DFT results

compound	symmetry	method	remark	result
barium tetragermanate (BaGe₄O₉)	No. 188	r²SCAN with the gap of HSE06, with independent particles	-	largest principal static electronic refractive index n(0) 1.72; single-oscillator energy E0 11.4 eV
Cs₁₀Mo₆N₁₅	No. 167	r2SCAN meta-GGA	-	volume per atom 23.1 Å3/atom
Ra₃MoO₆	No. 225	DD-r²SCANH with spin-orbit coupling	-	DD-r2SCANH minimum direct gap minus fundamental gap 0.06 eV
(10-1) HfTi₅C₃ surface	No. 12	r2SCAN meta-GGA	-	γ_surf 2.57 J m-2
karrooite (magnesium dititanate)	No. 63	r2SCAN meta-GGA	-	κL along a at 300 K (BTE, r2SCAN) 10.86 W/m-K; BTE-calculated b-direction phonon thermal conductivity κph at 300 K in r2SCAN 9.24 W/m-K; lattice thermal conductivity κL in the c direction at 300 K from the phonon BTE with the r2SCAN functional 9.68 W/m-K; cutoff MFP giving half of the total lattice thermal conductivity at 300 K by the BTE with the r2SCAN meta-GGA 72.8 nm; isotropic average of the lattice thermal conductivity tensor at 300 K without isotopic disorder (phonon Boltzmann equation, r2SCAN meta-GGA) 9.97 W/m-K; four-phonon scattering fraction for heat-carrying modes at 300 K from the Boltzmann transport equation with r2SCAN 7.1 %
α-NaVO₂	-	r²SCAN+U	-	bulk modulus B 127 GPa
zinc-blende GaAs	F-43m	r²SCAN+rVV10	-	lattice contribution to the thermal conductivity at 300 K, maximized over direction (Boltzmann equation, r2SCAN functional) 45.97 W/m-K
(001) CaCo₂Ge₂ surface	No. 139	r2SCAN meta-GGA	-	vacuum work function 2.05 eV
Cu₂Ta₂O₇	No. 2	r²SCAN+U	the magnetic order is undecided	largest atom-resolved magnetic moment 0.72 μ_B; μ_0M_s 0.08 T; energy of the lowest non-ferromagnetic order relative to the ferromagnetic state -2 meV per magnetic atom
CuNi₄S₈	No. 216	r2SCAN meta-GGA	-	bulk modulus B 83 GPa
(010) ordered Sc₃.₅In₁.₅N surface	No. 65	r2SCAN meta-GGA	-	vacuum work function 3.61 eV
Ga₂ZrF₆	No. 164	HSE06+D3	-	formation energy -2.84 eV atom⁻¹
Ra₃Sr₃Sb₂N₂	No. 194	r²SCAN+rVV10	-	magnetic moment 0.00 μB/atom
Tm₂Au₂In	No. 127	r2SCAN meta-GGA	4f moments left out	magnetic moment 0.00 μB/atom
Mg₂In₂SeS₄	No. 164	r²SCAN+rVV10	-	calculated density 3.91 g/cm3; energy relative to competing phases 55 meV atom⁻¹; cohesive energy Ec 3.78 eV atom⁻¹
CuGeF₆	No. 2	r2SCAN meta-GGA	-	formation energy -2.34 eV atom⁻¹